At the PBE+U level, Cs2FeAs2O7 in Cc shows a formation energy of -1.92 eV atom⁻¹.
At the MACE-MPA-0 (machine-learned potential) level, Fe4P in Pm-3m shows a formation energy of 0.40 eV atom⁻¹.
According to MACE-MPA-0+D3(BJ) (machine-learned potential), ordered InTe0.5Se0.5 in P3m1 has a formation energy of -0.37 eV atom⁻¹.
At the GGA-PBE level, TaWN2 in P4/mmm (remark: doubtful: it includes the strain energy of another functional's geometry) shows a formation energy of -0.27 eV atom⁻¹.
At the SevenNet-l3i5 (machine-learned potential) level, SnHg3S4 in P4/mmm (remark: doubtful: it includes the strain energy of another functional's geometry) shows a formation energy of -0.08 eV atom⁻¹.
Experimentally, Te3Cl2 (P21/c) has a formation enthalpy of -154 kJ/mol, or -0.319 eV/atom (298 K, e.m.f. of galvanic cells). According to optB88-vdW, tritellurium dichloride (Te3Cl2) in P2_1/c (remark: doubtful: it includes the strain energy of another functional's geometry) has a formation energy of -0.39 eV atom⁻¹.
At the GGA-PBE level, VBN2 in P-6m2 (remark: not the ground state; doubtful: it includes the strain energy of another functional's geometry) shows a formation energy of 0.08 eV atom⁻¹.
At the GGA-PBEsol level, Cu3Ga in Pmmm shows a formation energy of -0.07 eV atom⁻¹.